[HSE06 hybrid DFT] HfO2 (Pca21), Al on Hf's site next to Sr on Hf's site: pairing energy for E_F = E_v + E_g/2 (energy cost of separating the pair) = 0.10 eV, pairing energy for n-type limit, E_F = E_c (energy cost of separating the pair) = 0.10 eV
[r2SCAN with HSE06 band edges] HfGe2O6 (C2/c) (remark: only lower bounds): p-type limit of E_F − E_V = 1.83 eV, n-type doping limit (E_CBM − E_F) = 0.53 eV
[r2SCAN meta-GGA] Ba-Ir-Cu compound BaIr2Cu (R3m), (0001) facet, Cu-terminated, with Ir beneath: E_vac − E_F = 5.29 eV
[HSE06 hybrid DFT] TiOS (P21/m): calculated monolayer bandgap E_g = 1.59 eV
[r2SCAN+U] double perovskite barium nickel tungstate, neutral missing barium atom, under barium-rich conditions: ΔM_tot = 2 μ_B
[r2SCAN meta-GGA] Ti-Bi compound TiBi2 (Fddd), Cu in dilute solid solution (remark: it replaces Ti): ΔH_sol at saturation = 1.10 eV, solute misfit volume = 2.2 Å³ per solute atom
[r2SCAN meta-GGA] lithium barium ruthenium oxide LiBa3Ru2O9 (Cmcm), (110) facet, terminated by Li1.5Ba (out of Li2Ba2), with O beneath, from the bulk band edges: E_vac − E_CBM = 3.53 eV
[r2SCAN with HSE06 band edges] Li4InAsO6 (C2), chromium substituting for lithium, under growth conditions most conducive to the defect, on the 2a site at (0, 0.67, 0): E_form at the VBM (q = -1) = 7.07 eV, E_form at the VBM (q = -2) = 11.73 eV, E_form at the VBM (q = -3) = 15.60 eV